First-principles data

KSrB5O9 in P2_1/c / r2SCAN / K 3p electron count per atom (filled states) 6.0 / occupied K 3p band center relative to the valence band maximum -11.05 eV / B 2p electron count per atom (filled states) 1.1 / occupied B 2p band center relative to the valence band maximum -5.05 eV / O 2p electron count per atom (filled states) 5.0 / occupied O 2p band center relative to the valence band maximum -2.93 eV
Cs2KMo3F12 in R-3m / r2SCAN+U / Cs 5p electron count per atom (filled states) 6.0 / occupied Cs 5p band center relative to the valence band maximum -7.27 eV / K 3p electron count per atom (filled states) 6.0 / occupied K 3p band center relative to the valence band maximum -12.04 eV / Mo 4d electron count per atom (filled states) 3.8 / occupied Mo 4d band center relative to the valence band maximum -2.85 eV